Simulation summary

Task: estimate the DFT (r2SCAN) result for O substituted for the threefold-coordinated N of a dangling bond backed by three Ga, near the interface of Si3N4 with the polar faces of GaN (Si3N4/GaN interface 2, nitrogen-polar (000-1) orientation of the GaN, 1.1 Å into the GaN) (remark: one site in one model; shallow levels aren't counted).
Answer: charge state stable throughout the band gap of GaN 0.00 e